1. ScMoN2 (R-3m): r2SCAN volume 10.5 Å³/atom
2. trigonal Fe8PtNi (No. 156): PET-OMat-S (machine-learned potential) volume 11.6 Å³/atom
3. triclinic HfTiV2Se2Te6 (No. 1): rVV10 density of states within about 0.4 eV of the Fermi energy 0.585 states/eV per atom, spin polarization around the Fermi energy 51.74 %, largest single-site spin moment (m_max) 1.470 μ_B
4. cubic Ba2NbMoO6 (No. 225), at 5 GPa: MS-PBEl (remark: not the ground state; doubtful) volume 13.5 Å³/atom
5. orthorhombic ZnSiP2 (No. 33): TASK median optical transition energy E_med 5.487 eV
6. beta-O, at 1 GPa: r²SCAN+D3(BJ) (remark: doubtful: the pseudopotential, basis or grid may have caused an error) calculated band gap Eg 1.92 eV
7. rhombohedral ScHf2Fe9 (No. 166), +3% biaxial strain in the (0001) plane: PBEsol volume 13.4 Å³/atom
8. tetragonal Nb5MnPt4 (No. 123): PBEsol (remark: doubtful) density of states within about 0.2 eV of the Fermi energy 0.905 states/eV per atom
9. orthorhombic TaCoPtAl5 (No. 25): EAM (force field) (remark: doubtful: it relaxed to a cell whose proportions differ from the given one's by over 8%; without LO-TO splitting) highest Γ-point phonon frequency 304 1/cm
10. orthorhombic Mg6Pd2AlGa (No. 25), +1% uniaxial strain along [010], other dimensions held: HSE06 (remark: doubtful) elastic strain energy 0.525 meV/atom
11. trigonal Ga5AlP3As3 (No. 156): HSE06 (remark: doubtful: it includes the strain energy of another functional's geometry) E_f -0.52 eV atom⁻¹
12. orthorhombic FeCo3Pd (No. 44): MACE-MPA-0 (machine-learned potential) (remark: without LO-TO splitting) highest Γ-point phonon frequency 212 1/cm
13. zinc-blende HgSe (F-43m), +2.4% shear strain between [110] and [001]: r2SCAN elastic strain energy 1.082 meV/atom, σ_shear 0.500 GPa
14. Nb2Pd4InGa (Pmmm), +6.75% shear strain between [001] and [100]: LDA density of states within about 0.2 eV of the Fermi energy 0.661 states/eV per atom
15. orthorhombic Zr3MoRu2Si3 (No. 38), -1.5% uniaxial strain along [001], other dimensions held: SCAN (remark: doubtful: the average over energy may be far from the value at the Fermi level itself, and can even change the other way) density of states within about 0.2 eV of the Fermi energy 0.319 states/eV per atom
16. Ba2In (P-62m): HSE06 (remark: without LO-TO splitting) highest Γ-point phonon frequency 99 1/cm